{"formula": "Ti3Pt4Bi4", "sg": "I-42m", "case": "-2% biaxial strain in the (100) plane", "xc": "DFT-r2SCAN", "strain energy [meV/atom]": 7.861, "average in-plane stress (σxx + σyy)/2 (tensile > 0) [GPa]": -2.704}
{"formula": "La4InSbSe2", "sg": "P2/m, no. 10", "xc": "DFT-PBEsol", "ΔHf [eV/atom]": -1.38}
{"formula": "BaSrTi2Sn4O12", "sg": "I4mm, no. 107", "xc": "evGW0@r2SCAN", "computed lowest direct band-gap energy E_dir [eV]": 3.772}
{"formula": "NbW5Mo", "sg": "Fmm2, no. 42", "case": "+2% equibiaxial strain in (010), other strain components zero", "xc": "DFT-HSE06", "DOS near EF (about ±0.2 eV) [states/eV per atom]": 0.337}
{"formula": "Ir2PtNi", "sg": "P4/mmm, no. 123", "xc": "DFT-HSE06", "DOS near EF (about ±0.2 eV) [states/eV per atom]": 0.899, "mean Fermi velocity ⟨vF⟩ [10⁵ m/s]": 4.756}
{"formula": "La3Au3Bi2AsH3", "sg": "R3, no. 146", "xc": "DFT-r2SCAN", "elastic Debye temperature θD [K]": 229.4}
{"formula": "PbZnTe2", "sg": "I-42d, no. 122", "xc": "DFT-HSE06", "ΔHf [eV/atom]": -0.39}
{"formula": "C6H4N2Se", "sg": "P21/c", "case": "at 3 GPa", "xc": "rev-vdW-DF2", "remark": "doubtful", "direction-averaged hole mass mh (harmonic mean) [m_e]": 5.256}
{"formula": "Cd3GeS3Te", "sg": "Amm2, no. 38", "case": "-4.5% equibiaxial strain in (001), other strain components zero", "xc": "DFT-HSE06", "remark": "doubtful: two programs disagree under PBEsol", "strain energy [meV/atom]": 38.07}
{"formula": "Ru7Ga3", "sg": "C2/m, no. 12", "xc": "DFT-PBEsol", "mean distance between the ruthenium site and the 14 closest atoms [angstrom]": 2.775}
{"formula": "Ti2FeIr2PdZnGa", "sg": "I212121", "case": "-2.4% uniaxial strain along [100]", "xc": "DFT-r2SCAN", "computed bandgap [eV]": 0.00}
{"formula": "Ru7Ni", "sg": "Fm-3m, no. 225", "xc": "DFT-PBEsol", "polycrystalline longitudinal elastic wave velocity vl [km/s]": 6.932, "polycrystalline transverse sound velocity [km/s]": 3.975, "elastic Debye temperature θD [K]": 558.3}